DFT results

When Cd8 Mg2 S6 Se3 Te1 (Pm) is calculated with revM06 (remark: doubtful: it includes the strain energy of another functional's geometry), the formation energy referenced to the R3m phases of MgCd₄S₃Se₂ and MgCd₄S₃Te₂ is 4.544 meV/atom.